{"compound": "Ni4Ti3", "space_group": "R-3", "system": "point defect Lu_Ti, site fraction 1/12", "method": "HSE", "density of states within about 0.4 eV of the Fermi level [states/eV per atom]": 0.487}
{"compound": "Ag5F3Br2", "space_group": "C2/m", "system": "neutral Ag vacancy (10-fold site), 30-atom cell, from the pure elements", "method": "HSE", "remark": "doubtful: it includes the strain energy of another functional's geometry", "defect formation energy [eV]": 1.20}
{"compound": "AlMn2B2 MAB phase", "system": "point defect Sn_Al, site fraction 1/5", "method": "PBEsol+DMFT", "largest lasting moment of a d shell in the paramagnet [μB]": 0.525, "largest instantaneous moment of a d shell [μB]": 1.897}
{"compound": "CaNi4Ge6", "space_group": "I-42m", "system": "(100) surface, 9.4 Å film", "method": "r²SCAN+SOC", "density of states within about 0.2 eV of the Fermi level [states/eV per atom]": 0.514}
{"compound": "Al4Zr2C5", "space_group": "R-3m", "system": "F substituting for C (next to 3 Al and 3 Zr), 1 in 20", "method": "r²SCAN", "density of states within about 0.4 eV of the Fermi level [states/eV per atom]": 0.125}
{"compound": "InCu3O2", "space_group": "Cmce", "system": "(110) surface, 11.4 Å film", "method": "HISS", "calculated band gap [eV]": 1.12}
{"compound": "PtZrSe2Te2", "space_group": "Cm", "method": "HSE06+D3(BJ)", "density of states within about 0.2 eV of the Fermi level [states/eV per atom]": 0.066}
{"compound": "ordered In0.6Ga0.4P(100)", "space_group": "Imm2", "system": "8.0 Å thick layer", "method": "r²SCAN", "surface energy [J/m2]": 0.75}
{"compound": "RuHfSi(100)", "space_group": "Pnma", "system": "12.7 Å thick layer", "method": "r²SCAN", "work function [eV]": 4.74}
{"compound": "RuSr2KO5(010)", "space_group": "Immm", "system": "6.1 Å thick layer", "method": "HSE", "remark": "not the ground state; doubtful: it includes the strain energy of another functional's geometry", "surface energy [J/m2]": 0.84}
{"compound": "GaMnMg14", "space_group": "P-6m2", "system": "neutral point defect Ga_Mg (next to 1 Ga, 10 Mg and 1 Mn), 48-atom simulation cell", "method": "DFT-LDA", "density of states within about 0.4 eV of the Fermi level [states/eV per atom]": 0.480, "spin polarisation near the Fermi level [%]": -24.34, "largest spin moment on one atom [μB]": 3.499}
{"compound": "Hg4KAs3", "space_group": "P4/mmm", "method": "GGA-PBEsol", "calculated band gap [eV]": 0.00}
{"compound": "PbNaCsF6", "space_group": "P312", "system": "neutral point defect F_i, 27-atom simulation cell", "method": "GGA-PBEsol", "calculated gap between filled and empty levels [eV]": 1.226}
{"compound": "Sr2CuAgZn", "space_group": "Cm", "method": "BEEF-vdW", "volume [Å³/atom]": 27.1}
{"compound": "Hf2TiSe6", "space_group": "P-31m", "system": "sheet, 4 layers", "method": "DFT-LDA", "work function [eV]": 5.56}
{"compound": "LiO2", "space_group": "P21/c", "system": "neutral O vacancy (4-fold site), 24-atom cell, O-rich", "method": "r²SCAN", "remark": "doubtful: it includes the strain energy of another functional's geometry", "defect formation energy [eV]": 1.05}